Computed values

Compound	Symmetry	System	Functional	Density of states N(E) averaged over approximately E_F ± 0.2 eV [states/eV per atom]
La2AuGe3Si3	Amm2	at a pressure of 2 GPa	PBE	0.296